- indium diffusion along the Σ11 (113)[1$\bar{1}$0] symmetric tilt grain boundary in face-centered cubic rhodium: r²SCAN (remark: this method missed its lab check) activation energy for migration of the In–vacancy pair on Rh sites along [1$\bar{1}$0] 1.47 eV, activation energy for migration of the In–vacancy pair on Rh sites along [33$\bar{2}$] 2.19 eV